When Zn substituting for Au in Cs5AuAs2 [R-3m] (1 in 4) is calculated with r2SCAN, the lattice parameter along the a axis is 6.273 angstrom, the lattice parameter c is 28.40 angstrom, the ⟨d⟩ from the doped site to its 2 NNs is 2.323 angstrom and the volume change per atom is 0.210 %.
When a Bi_Se center in BeZnSeTe [R3m] (1 out of 7) is calculated with r2SCAN, the lattice parameter along the a axis is 4.057 angstrom, the lattice parameter c is 19.58 angstrom, the ⟨d⟩ from the doped site to its 4 NNs is 2.620 angstrom and the volume change per atom is 2.622 %.
When a (111) slab of CmPd3 (slab thickness of about 7 Å) is calculated with PBEsol (remark: not the ground state), the lattice parameter along the a axis is 5.782 angstrom, the average nearest-neighbor distance is 2.828 angstrom and the distance between the outermost atomic planes is 4.884 angstrom.
When Rh4InAl3 [P4/mmm] is calculated with r2SCAN, the lattice parameter along the a axis is 4.265 angstrom, the lattice parameter c is 6.201 angstrom, the volumetric mass density is 8.940 g/cm³, the average nearest-neighbor distance is 2.615 angstrom and the mean nearest-neighbour (NN) distance of indium for a coordination number of 8 is 2.683 angstrom.
When Pb2HgO2Cl2 [C2/m] is calculated with r2SCAN, the lattice parameter along the a axis is 11.90 angstrom, the cell parameter along the b axis is 3.927 angstrom, the lattice parameter c is 7.976 angstrom, the volumetric mass density is 7.646 g/cm³, the average nearest-neighbor distance is 2.427 angstrom and the lattice parameter β (conventional cell) is 123.2 deg.
We ran r2SCAN on Sn3Ge7Si2 [C2] and found that its lattice parameter along the a axis is 5.845 angstrom, its cell parameter along the b axis is 17.64 angstrom and its lattice parameter c is 5.845 angstrom.
We ran r2SCAN on a Mo_Ta center in K4Ta3BiO12 [Im-3m] (1 out of 6) and found that its lattice parameter along the a axis is 8.090 angstrom, its ⟨d⟩ from the doped site to its 6 NNs is 1.934 angstrom and its volume change per atom is 1.237 %.
We ran r2SCAN on a Sb_Se center (site 4 of 6) in a sheet of PdZrWSe6 (1 out of 18) and found that its lattice parameter along the a axis is 3.441 angstrom, its cell parameter along the b axis is 19.06 angstrom, its distance between the outermost atomic planes is 4.281 angstrom and its relative change in area per atom is 0.200 %.
When La6NbO12 [R-3] is calculated with r2SCAN, the lattice parameter along the a axis is 10.33 angstrom and the lattice parameter c is 9.920 angstrom.
When Ni2Si [P-62m] is calculated with r2SCAN, the lattice parameter along the a axis is 6.377 angstrom, the lattice parameter c is 2.735 angstrom, the volumetric mass density is 7.524 g/cm³, the average nearest-neighbor distance is 2.323 angstrom and the minimum atomic pair distance r_min is 2.285 angstrom. When Ni2Si (orthorhombic, Pnma) is measured, the density is 7.23 g/cm³.
When Sc2HfIn3 [P4/mmm] is calculated with r2SCAN, the lattice parameter along the a axis is 3.177 angstrom, the lattice parameter c is 12.99 angstrom, the volumetric mass density is 7.761 g/cm³, the average nearest-neighbor distance is 3.119 angstrom and the minimum atomic pair distance r_min is 3.116 angstrom.
We ran r2SCAN+D3(BJ) on HfZrNbS6 [P312] and found that its lattice parameter along the a axis is 6.144 angstrom, its lattice parameter c is 5.853 angstrom, its volumetric mass density is 4.816 g/cm³, its average nearest-neighbor distance is 2.500 angstrom and its average interlayer distance d is 5.853 angstrom.